According to r2SCAN meta-GGA, Bi1 O6 Sb1 W1 [C2] has a mean longitudinal optical phonon energy of 55 meV.
According to r2SCAN meta-GGA, Ga1 N4 P1 Zn2 [I$\bar{4}$] has a mean longitudinal optical phonon energy of 87 meV.
At the r2SCAN meta-GGA level, Al2 Ga1 N3 [Cc] shows a mean longitudinal optical phonon energy of 103 meV.
According to r2SCAN meta-GGA, Ho$_{3}$Al$_{5}$O$_{12}$ garnet has a mean longitudinal optical phonon energy of 74 meV.
At the r2SCAN+rVV10 and r2SCAN level, rock-salt PbS shows a mean longitudinal optical phonon energy of 28 meV.
According to r2SCAN+rVV10 and r2SCAN, YInSe2 [R3m] has a mean longitudinal optical phonon energy of 19 meV.
According to r2SCAN meta-GGA, N2 S3 Sm4 [C2/m] has a mean longitudinal optical phonon energy of 47 meV.
At the r2SCAN meta-GGA level, As2 La1 Li3 [P$\bar{3}$m1] shows a mean longitudinal optical phonon energy of 28 meV.
At the r2SCAN+rVV10 and r2SCAN level, CuIn3P2Te2 [P-4m2] shows a mean longitudinal optical phonon energy of 31 meV.
At the r2SCAN+rVV10 and r2SCAN level, ordered Ba$_{0.5}$Sr$_{0.5}$As [P$\bar{6}$2m] shows a mean longitudinal optical phonon energy of 20 meV.
According to r2SCAN meta-GGA, In1 O3 Y1 [Pnma] has a mean longitudinal optical phonon energy of 53 meV.
At the r2SCAN meta-GGA level, C6 Co1 K2 N6 Na1 [P2$_{1}$/c] shows a mean longitudinal optical phonon energy of 21 meV.